We ran r2SCAN+rVV10 on the reaction C-H* + RuO4 → C-(RuO4·H)* at a full inhibitor layer of butyltrihydroxysilane (bound by Si(nBu)(OH)3 → SiC4H11O3* + H*; 2.8 per nm²), less one molecule per cell, on SiOCH model surface of methylated a-SiO2 (2.8 Si-CH3/nm², 1.4 OH/nm²) (1.45 nm² supercell) (remark: one patch of a glass that a learned potential made; the slab may have a lower form) and found that its net Bader charge of the reacting C atom at the TS is -0.88 e and its net Bader charge of the reacting H atom at the TS is 0.44 e.